DFT results

amorphous InGaZnO4, O atom (of a hydroxyl; neighbours Ga at 1.90 Å (which has 4 O), In at 2.29 Å (5 O); H at 0.985 Å; 0.98 Å from the defect) at interstitial H (charge +1; as a hydroxyl; nearest metals Ga at 2.4 Å, Zn at 2.5 Å, In at 2.7 Å, Ga at 2.8 Å and In at 3.1 Å) by r2SCAN with a full core hole (remark: such values missed their lab check; a learned potential made the glass) → ΔE<sub>onset</sub> (O K-edge XAS, relative to the same atom without the defect) 1.88 eV, shift of the intensity-weighted mean energy of the O K-edge absorption vs. the same atom with the defect absent 0.89 eV